Calculated properties

thermal atomic layer deposition of Mo on Mo(110) from MoCl5 and HCOOH, with MoCl5 dosed first, doses: 10 Pa for 2 s then 100 Pa for 10 s, with 5 s purges by a mean-field microkinetic model on r2SCAN+rVV10//rev-vdW-DF2 (worse than guessing on published processes) (remark: this model missed its lab check; no growth of Mo, with solid MoCl2 favoured; that may be false, as this functional puts deposition too far uphill) => net growth per cycle (GPC) of Mo at 100 °C 0.00 atoms/nm², net growth per cycle (GPC) of Mo at 200 °C 0.00 atoms/nm², net growth per cycle (GPC) of Mo at 300 °C 0.00 atoms/nm², net growth per cycle (GPC) of Mo at 400 °C 0.00 atoms/nm²